First-principles data

Li3VSe2Te2 (Cmm2) was studied in MACE-MPA-0 (machine-learned potential), where its heat of formation equals -0.8 eV atom⁻¹.
Within SOGGA, CuAl3Sb2Te2 (P-4m2) is found to have a heat of formation of -0.1 eV atom⁻¹.
Al3Cu4Hf (P4/mmm, no. 123) was studied in r2SCAN, where its heat of formation equals -0.3 eV atom⁻¹.
half-Heusler IrNbGe was studied in HSE06 (remark: doubtful: it includes the strain energy of another functional's geometry), where its heat of formation equals -0.8 eV atom⁻¹.
Within HSE06+D3(BJ), BiP3O4F4 (P1) is found to have a heat of formation of -1.9 eV atom⁻¹.
Zn4MgTe2Se3 (Cm, no. 8) was studied in PET-OMAD-S (machine-learned potential), where its heat of formation equals -0.6 eV atom⁻¹.
InAg4Y (F-43m, no. 216) was studied in optB88-vdW, where its heat of formation equals -0.2 eV atom⁻¹.
Sn2CaSe2S (Amm2, no. 38) was studied in PET-OMat-S (machine-learned potential), where its heat of formation equals -1.0 eV atom⁻¹.
Zn3MgCsSb3 (Pmm2, no. 25) was studied in HSE06, where its heat of formation equals -0.3 eV atom⁻¹.
PbThRb2S4 (P2/m, no. 10) was studied in MACE-MPA-0+D3(BJ) (machine-learned potential), where its heat of formation equals -1.5 eV atom⁻¹.
Within optB88-vdW, GaCuHf (P-6m2, no. 187) is found to have a heat of formation of -0.4 eV atom⁻¹.
Within OFR2, Au5Ti (P-62m, no. 189) is found to have a heat of formation of -0.2 eV atom⁻¹.
Within PET-OMat-S (machine-learned potential), CdLiN (R3m, no. 160) is found to have a heat of formation of -0.2 eV atom⁻¹.
AuIn2SbTe2 (I-4m2) was studied in LAK, where its heat of formation equals -0.4 eV atom⁻¹.
ScBi2O4F (C2/m, no. 12) was studied in SevenNet-l3i5 (machine-learned potential), where its heat of formation equals -2.1 eV atom⁻¹.
Ga3WHf2 (R-3m, no. 166) was studied in r2SCAN, where its heat of formation equals -0.4 eV atom⁻¹.
Within OFR2, CoS (F-43m, no. 216) is found to have a heat of formation of -0.4 eV atom⁻¹. Experiment gives CoS (α) a formation enthalpy of -0.429 eV/atom (298 K).
TiScO (P4/nmm, no. 129) was studied in PBEsol, where its heat of formation equals -2.1 eV atom⁻¹.
CuLuSe2 (Pnma, no. 62) was studied in PBEsol, where its heat of formation equals -1.2 eV atom⁻¹.
Within r2SCAN, Pb4Si3C (P3m1, no. 156) is found to have a heat of formation of 0.7 eV atom⁻¹.
Al2Pt3Ca (P6/mmm, no. 191) was studied in rMS-RPBEl, where its heat of formation equals -1.1 eV atom⁻¹.
Within vdW-DF2, Pd8Te (I4/mmm, no. 139) (remark: doubtful: it includes the strain energy of another functional's geometry) is found to have a heat of formation of 0.1 eV atom⁻¹.
Within PBEsol, ZnRh2Ge (Fm-3m, no. 225) is found to have a heat of formation of -0.5 eV atom⁻¹.
Na5H4F (C2/m, no. 12) was studied in r2SCAN, where its heat of formation equals -0.8 eV atom⁻¹.
Pb4RbCs3Br12 (Pm, no. 6) was studied in MACE-MPA-0 (machine-learned potential), where its heat of formation equals -1.5 eV atom⁻¹.
Within MS-PBEl, CuAgHf2 (P4mm, no. 99) is found to have a heat of formation of -0.2 eV atom⁻¹.
YSc3Ga2N6 (P2/m) was studied in rVV10, where its heat of formation equals -1.2 eV atom⁻¹.
Cu2CaBaP2 (P-3m1, no. 164) was studied in LDA, where its heat of formation equals -0.9 eV atom⁻¹.
AlBrI2 (Cm) was studied in rSCAN (remark: doubtful: it includes the strain energy of another functional's geometry), where its heat of formation equals -1.1 eV atom⁻¹.
Co4Nb2Ta2SiGe3 (I-42m, no. 121) was studied in PET-OMat-S (machine-learned potential), where its heat of formation equals -0.5 eV atom⁻¹.
Ga3PtSr (I4mm, no. 107) was studied in HSE06, where its heat of formation equals -0.7 eV atom⁻¹.
CH2As4 (Pm, no. 6) was studied in rVV10, where its heat of formation equals 0.3 eV atom⁻¹.